compound  case  theory  remark  result
α-Ga2O3 (R-3c) doped with Ce on 1.56% of the Ga sites (6.5×10²⁰ cm⁻³)  neutral dopants in a periodic supercell, undoped r2SCAN lattice parameters, without SOC  DFT (r2SCAN)  not checked against measurements; dopant states pin the Fermi level, so the carrier count is an estimate  band velocity relative to the undoped band's (corrected for the array's band folding, conduction band, at the level that 0.5 electrons per dopant would reach) 0.98; spectral weight kept by the unfolded band (conduction band, at the level that 0.5 electrons per dopant would reach) 95 %; share of the band on Ce (conduction band, at the level that 0.5 electrons per dopant would reach) 1.2 %; share of the band on the replaced atom before doping (conduction band, at the level that 0.5 electrons per dopant would reach) 0.9 %
GaSb (F-43m) with Sn on 1.56% of the Ga sites (2.7×10²⁰ cm⁻³)  periodic array of neutral dopants, at the undoped r2SCAN+rVV10 lattice, no spin-orbit coupling  TASK on r2SCAN geometries  not checked against measurements  v_doped/v_undoped (band velocity at the Fermi surface, supercell folding corrected) 1; band-unfolding weight on the Fermi surface 96 %; Sn-derived fraction of the band at the Fermi level E_F 6.6 %; host band weight on the substitution site before doping (at the Fermi surface) 0.8 %